{"compound": "Mg3CuO4", "space_group": "R-3m", "method": "r²SCAN", "average volume per atom [Å3/atom]": 9.3}
{"compound": "Cu₄PbCaO₆", "space_group": "Pmm2, #25", "method": "r²SCAN", "average volume per atom [Å3/atom]": 13.1}